DFT results

formula	space group	system	theory	remark	result
full-Heusler Ni2MnSn	-	-	GGA-PBE	-	density of states within about 0.2 eV of the Fermi level 0.641 states/eV per atom; mean Fermi velocity 4.557 10⁵ m/s; spin polarisation near the Fermi level -25.79 %; largest spin moment on one atom 3.564 μB
(010) orthorhombic TiTaNbC3 surface	#44	8.9-Å-thick slab	GGA-PBE	-	density of states within about 0.2 eV of the Fermi level 0.272 states/eV per atom
MnP-type NiSi	Pnma	-	GGA-PBEsol	-	density of states within about 0.2 eV of the Fermi level 0.285 states/eV per atom
monoclinic Sb2STe2	#12	-	r2SCAN+D3(BJ)	doubtful	density of states within about 0.2 eV of the Fermi level 0.038 states/eV per atom
monoclinic Ti5C2N3	#12	-	GGA-PBE	-	density of states within about 0.2 eV of the Fermi level 0.354 states/eV per atom
corundum-type dititanium trioxide	#167	-	GGA-PBE	doubtful	density of states within about 0.2 eV of the Fermi level 0.417 states/eV per atom
PdNiSi2	Pmn21	(010) surface, 21.5 Å film	optB86b-vdW	-	density of states within about 0.2 eV of the Fermi level 0.347 states/eV per atom
(10-10) hexagonal HfRhGa surface	#189	18.8-Å-thick slab	GGA-PBE	-	density of states within about 0.2 eV of the Fermi level 0.632 states/eV per atom
hcp metallic silver	-	-	LDA	-	density of states within about 0.2 eV of the Fermi level 0.276 states/eV per atom; mean Fermi velocity 13.40 10⁵ m/s
(001) monoclinic IrCo2 surface	#15	10.4-Å-thick slab	GGA-PBEsol	-	density of states within about 0.2 eV of the Fermi level 1.373 states/eV per atom; spin polarisation near the Fermi level -13.71 %; largest spin moment on one atom 1.748 μB
monoclinic CoCu	#10	-	GGA-PBEsol	-	density of states within about 0.2 eV of the Fermi level 0.927 states/eV per atom; spin polarisation near the Fermi level -64.69 %; largest spin moment on one atom 1.705 μB
(110) orthorhombic NiIn4 surface	#68	8.2-Å-thick slab	GGA-PBEsol	doubtful	density of states within about 0.2 eV of the Fermi level 0.526 states/eV per atom
body-centered cubic radium	-	-	LDA	-	density of states within about 0.2 eV of the Fermi level 1.143 states/eV per atom; mean Fermi velocity 3.581 10⁵ m/s
1T-TaS2	P-3m1	-	LDA	-	density of states within about 0.2 eV of the Fermi level 0.471 states/eV per atom; mean Fermi velocity 5.547 10⁵ m/s
(11-20) trigonal Sn2GePb surface	#156	9.2-Å-thick slab	GGA-PBE	-	density of states within about 0.2 eV of the Fermi level 0.376 states/eV per atom
tetragonal Ti2Cd	#139	-	LDA	-	density of states within about 0.2 eV of the Fermi level 0.687 states/eV per atom; mean Fermi velocity 2.661 10⁵ m/s